Calculated properties

1. Se_Si close to the SiO2–Si(001) interface, 3.7 Å into the Si from interface 1: TASK (remark: one site in one model; shallow levels aren't counted) equilibrium charge state at EF = E_VBM of Si 2 e, stable charge state at the Si CBM 0.00 e
2. a-InZnO (In:Zn = 2:1), O atom (bonded to 1 In and 2 Zn; 3.00 Å from the defect) at interstitial H (charge -1; as H on metal; nearest metals Zn at 1.8 Å, In at 1.9 Å, Zn at 2.3 Å, Zn at 2.9 Å and In at 3.5 Å): HSE06 on r2SCAN geometries (remark: such values missed their lab check; a learned potential made the glass; usually not the lowest form at this charge) C_Q (e²qQ/h) of ¹⁷O -2.80 MHz
3. reaction MoO(acac)2* → Mo(acac)2* + O* on Mo(111), acac: acetylacetonate: harmonic transition-state theory on r2SCAN+rVV10//rev-vdW-DF2 (remark: the same calculation in rev-vdW-DF2 missed its lab check on barriers) log₁₀ of the forward rate constant kf (s⁻¹) at 200 °C 5.1, log₁₀ of the forward rate constant kf (s⁻¹) at 300 °C 6.4, log₁₀ of the forward rate constant kf (s⁻¹) at 400 °C 7.3, log10 of the backward rate constant in site⁻¹ s⁻¹ at 300 °C and unit coverages 6.2
4. ferroelectric Pca2_1 Hf0.5Zr0.5O2(001) film sandwiched between O-terminated RuO2(100) electrodes under short-circuit conditions, 8 cation planes thick, ordered alloy, rutile RuO2 strained to fit the film, abrupt single-domain model, polarization counted from cubic fluorite, with 1 O added for each outermost cation at its top interface, polarized toward the top interface, planes counted from the interface that the polarization points away from: r2SCAN+rVV10 (remark: not checked against measurements) Fermi-level density of states of cation layer 7 0.0038 per eV per cation, Fermi-level density of states of cation layer 8 0.035 per eV per cation
5. (0001) facet of LaF3, ligand transfer F* + Al(CH3)3 → CH3* + AlF(CH3)2, which hands CH3 to a top La atom (originally bonded to 9 F; already with 2 CH3 in place of as many F), 1.33 nm² cell: rev-vdW-DF2//r2SCAN+rVV10 (remark: not checked against measurements; the ligand ends on another atom) energy of reaction between the separated reactants and the separated products 0.83 eV, product desorption energy 0.89 eV
6. F diffusion along the Σ5 (001) twist grain boundary in fcc Ir: RPBE (remark: the same calculation in r2SCAN missed its lab check) [310] diffusion activation energy, migration plus any defect formation 1.97 eV, [-130] diffusion activation energy, migration plus any defect formation 1.98 eV, activation energy difference relative to bulk diffusion, along the easiest direction -0.84 eV, activation energy in the easiest direction minus the bulk value, plus the segregation energy -2.30 eV
7. a-InZnO (In:Zn = 1:2), In atom (bonded to 5 O at 2.10 to 2.24 Å), defect-free, quenched sample 6: LAK on r2SCAN geometries (remark: such values missed their lab check, which had only other elements; a learned potential made the glass) QCC C_Q for In-115 156 MHz
8. a-InGaO (In:Ga = 2:1), O atom (bonded to 2 In and 1 Ga; 3.48 Å from the defect) at interstitial H (charge -1; as a hydroxyl; nearest metals Ga at 2.3 Å, Ga at 2.4 Å, In at 2.6 Å, In at 2.8 Å and Ga at 3.0 Å): DFT-r2SCAN (remark: such values missed their lab check; a learned potential made the glass; it may ionize in a larger cell; metals trap two of the electrons, and in HSE06 such forms are almost never as stable as charge +1; includes a lasting rearrangement of the glass) C_Q (e²qQ/h) of ¹⁷O 5.84 MHz, EFG tensor asymmetry 0.86